DFT results

Calculations on AlCl₂F adspecies on the Al termination of Al₃Ta(110) with optB88-vdW//rev-vdW-DF2 (remark: the same calculation in rev-vdW-DF2 missed its lab check) yield an adsorption energy (negative if bound) of -2.39 eV and a formation energy (against Al(s), HCl(g), HF(g) and H2(g)) of -5.94 eV. With rev-vdW-DF2//r2SCAN+rVV10, we obtain for MgCp2 adsorbed on bare α-quartz SiO2(0001), closed by siloxane bridges (coverage 0.70 per nm², intact) (remark: not checked against measurements) an adsorption energy (negative if bound) of -0.40 eV.